Calculated properties

When the (010) surface of MnPdTe4 (C2/m) (8.0 Å film) is calculated with PBEsol, the computed band gap is 0.00 eV.
We ran HSE03 on a tetragonal Ti2WRh(110) slab (P4/mmm, No. 123) (film thickness 4.4 Å) and found that its computed band gap is 0.00 eV.